{"compound": "filled skutterudite Fe4GdP12", "method": "PBE+U", "magnetization M [μB/atom]": 0.4}
{"compound": "Li3Co2VO6", "space_group": "C2/m", "system": "-2% uniaxial strain along [010]", "method": "PBEsol", "longest center-to-vertex distance in the V coordination polyhedron [angstrom]": 1.979, "mean ε_trans [%]": 0.509}
{"compound": "HgNiO2", "space_group": "R-3m, rhombohedral", "method": "LDA (VWN)", "N(E) within ~0.2 eV of EF [states/eV per atom]": 0.495, "avg. Fermi velocity vF [10⁵ m/s]": 3.065}
{"compound": "O7TaY3", "space_group": "Cmcm, orthorhombic", "method": "optB88-vdW", "harmonic average of the effective mass of holes over crystal directions [mₑ]": 1.753}
{"compound": "AgAlCu2", "space_group": "R-3m, rhombohedral", "method": "EAM (force field)", "C11 [GPa]": 136.1, "C12 [GPa]": 85.31, "C13 [GPa]": 63.61, "C33 [GPa]": 125.7, "C44 [GPa]": 2.43}
{"compound": "CGe5Si4Sn2", "space_group": "P3m1, trigonal", "method": "PBEsol", "average volume per atom [Å3/atom]": 22}
{"compound": "NSc", "space_group": "P63/mmc, hexagonal", "system": "+1.5% biaxial strain in the (0001) plane, other dimensions held", "experiment": "unstrained NSc (rock-salt, Fm-3m): smallest direct gap 2.1 eV", "method": "GW (G₀W₀@PBE)", "calculated Eg^dir [eV]": 2.172}
{"compound": "MoSe4W", "system": "2D slab", "method": "rev-vdW-DF2", "calculated Eg [eV]": 1.5}
{"compound": "MoNb2S8W", "space_group": "P-6m2, hexagonal", "system": "+0.5% uniaxial strain along [11-20]", "method": "GFN1-xTB (tight binding)", "remark": "doubtful: it relaxed to a cell whose proportions differ from the given one's by over 8%", "N(E) within ~0.4 eV of EF [states/eV per atom]": 0.484, "strain energy [meV atom⁻¹]": 0.204, "applied uniaxial stress (σ > 0 for tension) [GPa]": 0.636}
{"compound": "AuCoMoTi", "space_group": "P4mm, tetragonal", "system": "-0.8% biaxial strain in the (001) plane", "method": "PET-OMAD-S (machine-learned potential)", "average volume per atom [Å3/atom]": 14}
{"compound": "Ru3Co5", "space_group": "Pmm2", "system": "-1.5% biaxial strain in the (010) plane", "method": "LDA", "N(E) within ~0.2 eV of EF [states/eV per atom]": 1.450, "strain energy [meV atom⁻¹]": 11.02, "mean biaxial stress (tension positive) [GPa]": -10.79}
{"compound": "BaO6SnSrTi", "space_group": "F-43m, cubic", "system": "-4.5% biaxial strain in the (001) plane, other dimensions held", "method": "PET-MAD-S 1.6 (machine-learned potential)", "strain energy [meV atom⁻¹]": 77.92, "mean biaxial stress (tension positive) [GPa]": -24.12}
{"compound": "Ge2S3Se", "system": "2D slab", "method": "rSCAN", "remark": "doubtful", "IP [eV]": 6.1}
{"compound": "BaO6PbSrTi", "space_group": "Pmm2, orthorhombic", "system": "+0.8% biaxial strain in the (001) plane", "method": "TPSS", "electron band mass [mₑ]": 0.49}
{"compound": "Ge4SSe7", "space_group": "C2, monoclinic", "system": "+1% biaxial strain in the (010) plane", "method": "r2SCAN", "harmonic average of the effective mass of holes over crystal directions [mₑ]": 0.544, "strain energy [meV atom⁻¹]": 0.917, "mean biaxial stress (tension positive) [GPa]": 0.521}
{"compound": "CrMoN2", "space_group": "P3m1, trigonal", "system": "-0.5% biaxial strain in the (0001) plane", "method": "PET-OMat-S (machine-learned potential)", "average volume per atom [Å3/atom]": 9}
{"compound": "AuKNa2O2", "space_group": "I4mm, tetragonal", "method": "r2SCAN", "softest optical mode frequency at q = 0 (negative if unstable) [cm^-1]": 97.30}
{"compound": "CdSe2Sn", "space_group": "P4/mmm, tetragonal", "system": "-1.2% uniaxial strain along [001]", "method": "r2SCAN", "average volume per atom [Å3/atom]": 25}
{"compound": "orthorhombic PdSi", "system": "+4.5% biaxial strain in the (010) plane", "method": "SCAN", "N(E) within ~0.2 eV of EF [states/eV per atom]": 0.287}
{"compound": "Hf2S3Se4Sn2Te", "system": "2D slab, +2% biaxial strain in its plane", "method": "PET-OMat-S (machine-learned potential)", "strain energy [meV atom⁻¹]": 5.487, "mean in-plane stress (σxx + σyy)/2 (negative in compression) [N/m]": 0.995}
{"compound": "Hf3N5Zr2", "space_group": "R-3m, rhombohedral", "system": "-0.5% biaxial strain in the (0001) plane", "method": "PBE", "N(E) within ~0.2 eV of EF [states/eV per atom]": 0.334, "strain energy [meV atom⁻¹]": 0.868, "mean biaxial stress (tension positive) [GPa]": -2.278}
{"compound": "Ca4OPSb", "space_group": "Cmcm, orthorhombic", "system": "Amm2 order with 78% unlike pairs", "method": "MACE-MPA-0 (machine-learned potential)", "bulk modulus B [GPa]": 49}
{"compound": "PtNi3Si4", "space_group": "Pm", "system": "+2.4% biaxial strain in the (010) plane", "method": "GFN1-xTB (tight binding)", "remark": "doubtful: it relaxed to a cell whose proportions differ from the given one's by over 8%", "strain energy [meV atom⁻¹]": 4.465, "mean biaxial stress (tension positive) [GPa]": 2.010}
{"compound": "Ga10HfMn2Sr", "space_group": "Pmmm, orthorhombic", "method": "LDA", "N(E) within ~0.4 eV of EF [states/eV per atom]": 0.607}
{"compound": "CdO6Si2Zn", "space_group": "R3, rhombohedral", "method": "SevenNet-l3i5 (machine-learned potential)", "softest optical mode frequency at q = 0 (negative if unstable) [cm^-1]": 97.27}
{"compound": "Hf3ZrO8", "space_group": "P-42m", "method": "r2SCAN", "average volume per atom [Å3/atom]": 11}
{"compound": "Ge3N8Si3", "space_group": "Pm, monoclinic", "system": "-1% biaxial strain in the (001) plane", "method": "PBEsol", "average volume per atom [Å3/atom]": 11}
{"compound": "AlGaIn2O6", "space_group": "R3, rhombohedral", "method": "PBEsol", "average volume per atom [Å3/atom]": 11}
{"compound": "CoNiRuSi6", "space_group": "Imm2, orthorhombic", "method": "PET-OMat-S (machine-learned potential)", "E_form [eV atom⁻¹]": -0.4}
{"compound": "As3Ga2In4P3", "space_group": "Cm, monoclinic", "system": "+3% biaxial strain in the (001) plane", "method": "LDA", "strain energy [meV atom⁻¹]": 18.00, "mean biaxial stress (tension positive) [GPa]": 3.868}
{"compound": "Li2NPZn2", "space_group": "R3m, rhombohedral", "method": "SevenNet-0 (machine-learned potential)", "GH [GPa]": 16.28, "E_VRH [GPa]": 45.34, "C11 [GPa]": 83.05, "C12 [GPa]": 68.48, "C13 [GPa]": 51.00, "C33 [GPa]": 128.8}
{"compound": "Cd4HgS6Zn", "space_group": "Cm, monoclinic", "system": "at 4 GPa", "method": "revPBE+D3(BJ)", "calculated Eg^dir [eV]": 1.304}